Computed values

| formula | space group | system | functional | remark | result |
|---|---|---|---|---|---|
| BiSbSe2Te | - | neutral Te vacancy (next to 4 Bi and 2 Sb) in a sheet, 20-atom cell, from the pure elements | MACE-MPA-0 (machine-learned potential) | - | formation energy E_f 1.59 eV |
| AgAuSn₂ | - | thin film exposing the (101̄0) face, ~7 Å thick, outermost Sn replaced by Pd | DFT (LDA) | - | average distance from each atom to its closest neighbor 2.630 Å; z_max − z_min of the atomic positions 4.178 Å; substituent–host NN distance in the slab 2.641 Å |
| trigonal NbSSe₃W | #156 | bismuth substitutional on selenium (BiSe) (site 2 of 3), doped with 8.33% bismuth | r2SCAN+D3(BJ) | - | cell parameter a 3.347 Å; c 12.91 Å; avg. dopant–NN distance (3 neighbors) 2.913 Å; relative change in volume per atom 1.344 % |
| rhombohedral ordered In₁.₅Ga₀.₅O₃ | #146 | neutral gallium antisite on the indium site (GaIn) (site 2 of 3), 40-atom supercell, elemental reference states | DFT-PBE | - | formation energy E_f -0.42 eV |
| Sc2AlRu3 | P-3m1 | - | DFT-PBEsol | doubtful: it includes the strain energy of another functional's geometry | ΔEf -0.51 eV/atom |
| ilmenite-type LiNbO3 | R-3 | (0001) surface, 4.7 Å film | DFT-PBEsol | - | average distance from each atom to its closest neighbor 1.899 Å; geometric slab thickness excluding atomic radii 3.120 Å; shortest interatomic distance d_min 1.891 Å |
| orthorhombic Hf₂O₈TiW | #21 | - | MACE-MPA-0 (machine-learned potential) | - | shear sound speed (polycrystalline) 2.458 km s⁻¹; ΘD (elastic) 346.1 K |
| tetragonal PtY₂Zn | #123 | neutral oxygen in an interstitial position (Oᵢ), periodic cell with 32 atoms | DFT-PBE | - | density of states within about 0.4 eV of the Fermi energy 0.596 states/eV per atom |